Computed values

Calculations on BiIn7Au4 (Amm2) ((100) plane strained biaxially by +2.4%, remaining dimensions unchanged) with GGA-PBE yield a density of states within about 0.4 eV of the Fermi level of 0.375 states/eV per atom and a mean in-plane stress, positive in tension of 2.580 GPa.
With GGA-PBE, we obtain for HfRu2IrO8 (C2/m) (-1.2% uniaxial strain along [100]) a density of states within about 0.4 eV of the Fermi level of 0.643 states/eV per atom, an energy relative to the unstrained cell of 0.585 meV/atom and a uniaxial stress, positive in tension of -1.277 GPa.
With optB88-vdW, we obtain for ReMo3S8 (P-6m2) (+0.8% equibiaxial strain in (0001)) a density of states within about 0.4 eV of the Fermi level of 0.266 states/eV per atom.
With GGA-PBE, we obtain for Zr10SiAsSb6 (P-31m) (uniaxially strained by +1% along [0001]) a density of states within about 0.4 eV of the Fermi level of 0.489 states/eV per atom.